YAu2Si2 [I4/mmm], r2SCAN structure / HSE06 + Boltzmann transport with a constant mean free path (remark: the same calculation in r2SCAN missed its lab check) / Hall carrier density at 295 K from the absolute value of the average Hall coefficient: 1.66 ×10²² cm⁻³ / μ_H/λ at 295 K (mean free path λ in nm): 2.09 cm² V⁻¹ s⁻¹
zirconium palladium hydride Zr2PdH2 [No. 139], r2SCAN-optimized geometry / r2SCAN with spin–orbit coupling + Boltzmann transport with a constant mean free path (remark: the same calculation in r2SCAN missed its lab check) / Hall carrier density at 295 K from the absolute value of the average Hall coefficient: 7.19 ×10²² cm⁻³ / μ_H/λ at 295 K (mean free path λ in nm): 0.926 cm² V⁻¹ s⁻¹